Computed values

[DFT-PBEsol] trigonal hafnium tungsten nitride (HfW5N6) [P-31m] (remark: doubtful: it includes the strain energy of another functional's geometry): formation energy = -0.8 eV per atom